{"compound": "triclinic NaLi3MoO5", "space_group": "P-1", "system": "ion: O, by: vacancy, directions: 1", "method": "r2SCAN+U (on a learned potential's structures, which DFT didn't relax again where its forces were small, with any size correction from that potential's own relaxations)", "migration barrier for O by vacancies along the easiest path [eV]": 1.65}
{"compound": "orthorhombic In2SnO5", "space_group": "Pnma", "method": "HSE", "computed least direct gap [eV]": 2.71, "computed band gap with spin-orbit coupling [eV]": 2.56, "density [g/cm³]": 7.11, "energy above competing phases [meV/atom]": 84}
{"compound": "orthorhombic La4AcNi2Pd2In", "space_group": "Pmmm", "method": "r²SCAN", "remark": "the magnetic order is undecided", "net moment [μB/atom]": 0.03}
{"compound": "rhombohedral Mg2RhCu3", "space_group": "R-3m", "method": "r²SCAN", "density [g/cm³]": 6.56, "energy above competing phases [meV/atom]": 14, "cohesive energy [eV/atom]": 3.64, "states at Fermi level [per eV per atom]": 0.41}
{"compound": "rhombohedral Li2Ga2TiGeO8", "space_group": "R3", "method": "r²SCAN", "shear modulus [GPa]": 32, "Young's modulus [GPa]": 85}
{"compound": "rhombohedral Ba6SrO7", "space_group": "R-3", "method": "r²SCAN", "density [g/cm³]": 5.87, "energy above competing phases [meV/atom]": 10, "cohesive energy [eV/atom]": 5.20}
{"compound": "orthorhombic KSn2I4Cl", "space_group": "Cmcm", "method": "HSE", "computed band gap [eV]": 1.92}
{"compound": "tetragonal CdBeTe2", "space_group": "P-4m2", "method": "r2SCAN+rVV10", "density [g/cm³]": 5.57, "cohesive energy [eV/atom]": 2.99}
{"compound": "tetragonal TeO2", "space_group": "I41/a", "method": "r2SCAN+rVV10", "shear modulus [GPa]": 25, "Young's modulus [GPa]": 63, "observed": "TeO2 (P41212): Young's modulus = 45 GPa; TeO2 (paratellurite, P41212): shear modulus = 20.4 GPa (298 K, isotropic average)"}
{"compound": "rhombohedral La5O4Se2F2", "space_group": "R-3m", "method": "r²SCAN", "bulk modulus [GPa]": 98}
{"compound": "ThTe4", "space_group": "I422", "method": "r2SCAN+rVV10", "volume [Å³/atom]": 34.7}
{"compound": "rhombohedral CaLa7Si8Te24", "space_group": "R3", "method": "r2SCAN+rVV10", "volume [Å³/atom]": 35.4}
{"compound": "trigonal Li2SrO2", "space_group": "P-3m1", "method": "HSE", "computed band gap [eV]": 5.79}
{"compound": "monoclinic ZnGa5ZrN7(001) slab", "space_group": "P21", "method": "r²SCAN", "ionization energy [eV]": 5.70}
{"compound": "triclinic LiZn7V7O24(SO4)", "space_group": "P1", "method": "r2SCANh", "density [g/cm³]": 3.91, "energy above competing phases [meV/atom]": 25}
{"compound": "triclinic LiMg2Hg2AlS6", "space_group": "P1", "method": "HSE", "computed least direct gap [eV]": 2.69}
{"compound": "triclinic Mg3W4O16", "space_group": "P1", "method": "r2SCAN+U", "energy of formation [eV/atom]": -2.28}
{"compound": "tetragonal CuMgBeInTe4", "space_group": "I-4", "system": "H in an interstitial position", "method": "the study of a defect (r2SCAN+rVV10, against HSE06's band edges)", "defect's formation energy in mid-gap, under the growth that favours it [eV]": 1.71}
{"compound": "Hf26N35", "space_group": "C2/m", "method": "r²SCAN", "shear modulus [GPa]": 123, "Young's modulus [GPa]": 308}
{"compound": "orthorhombic SrPtO3", "space_group": "Pnma", "method": "HSE", "computed least direct gap [eV]": 3.74}
{"compound": "double perovskite LiBa2ReO6", "method": "r²SCAN", "net moment [μB/atom]": 0.00}
{"compound": "monoclinic AuIn18Sb5S36", "space_group": "Pm", "method": "HSEsol", "volume [Å³/atom]": 23.0}
{"compound": "monoclinic Sr5H2Si2O8", "space_group": "P21/c", "method": "HSE", "volume [Å³/atom]": 16.7}
{"compound": "cubic FeCoAl2", "space_group": "Fm-3m", "system": "no spin", "method": "r²SCAN", "energy of formation [eV/atom]": -0.33}
{"compound": "TaNb38O40", "space_group": "P4", "system": "(100) surface", "method": "r²SCAN", "surface energy [J/m2]": 2.07}
{"compound": "V12O19", "space_group": "P2", "method": "r²SCAN", "volume [Å³/atom]": 10.8}
{"compound": "2H-GaS", "method": "the study of doping limits (r2SCAN+rVV10, against HSE06's band edges)", "p-type doping limit above the valence-band top [eV]": -0.45, "n-type doping limit below the conduction-band bottom [eV]": -0.31}
{"compound": "HfO2", "space_group": "P63/mmc", "system": "(0001) surface", "method": "r2SCAN+rVV10", "surface energy [J/m2]": 0.23}
{"compound": "tetragonal B2SO6(112) slab", "space_group": "I-42m", "method": "r2SCAN+rVV10", "surface energy [J/m2]": 0.19}
{"compound": "orthorhombic ZnBeS2", "space_group": "Pna21", "method": "r2SCAN+rVV10", "density [g/cm³]": 3.45, "energy above competing phases [meV/atom]": 12, "cohesive energy [eV/atom]": 4.02}
{"compound": "cubic K3CuF6", "space_group": "Ia-3", "method": "r²SCAN", "density [g/cm³]": 2.82, "energy above competing phases [meV/atom]": 68, "cohesive energy [eV/atom]": 3.67}
{"compound": "monoclinic LaYO2(CN2)", "space_group": "P21/m", "method": "r2SCAN+rVV10", "net moment [μB/atom]": 0.00}